a-SiO2 (4.1 OH/nm²), FC6H4NH2 adsorbed, A = 1.45 nm², P = 10 Pa | transition-state theory on r2SCAN+rVV10 (remark: not checked against measurements; one patch of a glass that a learned potential made; the slab has a lower form) | log10 of the fractional coverage of physisorbed or chemisorbed intact molecules in equilibrium with the gas at 250 °C, not counting reactions: -3.9